Simulation summary

We ran PBEsol on orthorhombic ordered Na0.75Li0.25CuO in Imm2 and found that its m_e* is 0.63 m_0. We ran PBEsol on the hexagonal LaCu2 (11-20) surface in P6/mmm (4.3 Å thin film) and found that its work function Φ is 3.65 eV. We ran PBE on the orthorhombic TiRuSi (001) surface in Pnma (3.6 Å thin film) and found that its work function Φ is 3.91 eV. We ran PBE on a neutral As antisite on the Ga site (site 3 of 5) in triclinic In2Ga5As7 in P1 (periodic cell with 28 atoms) (remark: doubtful) and found that its total magnetic moment per cell is 0.082 μ_B. We ran PBEsol on a neutral N vacancy (next to 4 In and 2 Sc) in tetragonal ordered Sc0.5In0.5N in P4/mmm (periodic cell with 32 atoms) and found that its calculated energy gap between occupied and unoccupied states is 0.000 eV. When monoclinic ordered W0.75Mo0.25Si2 in P2/m is calculated with PBEsol, the lattice parameter a is 4.516 Å, the cell parameter along the b axis is 4.524 Å and the length of lattice vector c is 7.833 Å. When rhombohedral VGaO3 in R-3 is calculated with PBEsol (remark: doubtful), the electronic DOS in a window of about ±0.4 eV centered on the Fermi energy is 0.418 states/eV per atom and the spin polarisation in the vicinity of the Fermi level is 95.65 %. When I incorporated on the S sublattice (site 3 of 3) in monoclinic Al2S3 in Cc (1/18 substitution) is calculated with r²SCAN (remark: doubtful: it includes the strain energy of another functional's geometry), the ΔE_sub is 2.80 eV. When Hg3Zn2SeTe4 in R3m is calculated with PBEsol, the lattice parameter a is 4.420 Å, the length of lattice vector c is 54.38 Å, the mass per unit volume is 7.157 g/cm3, the average nearest-neighbor distance ⟨d_NN⟩ is 2.675 Å and the shortest interatomic contact is 2.617 Å. We ran PBE on Ga incorporated on the Si sublattice (site 2 of 2) in trigonal WSiC2 in P3m1 (1/8 substitution) and found that its lattice parameter a is 3.144 Å, its length of lattice vector c is 11.08 Å, its mean dopant-site bond length (CN = 4) is 2.041 Å and its relative variation of the volume per atom is 1.273 %. When the (11-20) surface of VNbN2 in P3m1 (7.8 Å film) is calculated with PBE, the specific surface energy is 1.34 J/m^2. We ran HSE06@PBE on brownmillerite Sr2In2O5 and found that its calculated bandgap is 2.19 eV. When the MnP-type PdGe (010) surface in Pnma (3.6 Å thin film) is calculated with PBE, the specific surface energy is 0.88 J/m^2. We ran PBEsol on a neutral Te vacancy (4-fold site) in a sheet of LaTe3 (32-atom cell) and found that its electronic DOS in a window of about ±0.4 eV centered on the Fermi energy is 0.554 states/eV per atom. When the orthorhombic CaCl2 (001) surface in Pnnm (8.2 Å thin film) is calculated with r²SCAN, the average nearest-neighbor distance ⟨d_NN⟩ is 2.646 Å, the slab thickness between the outermost nuclei is 6.540 Å and the shortest interatomic contact is 2.630 Å. We ran PBE on the orthorhombic ScTaO4 (100) surface in Cmmm (13.4 Å thin film) and found that its average nearest-neighbor distance ⟨d_NN⟩ is 1.933 Å, its slab thickness between the outermost nuclei is 13.21 Å and its shortest interatomic contact is 1.815 Å.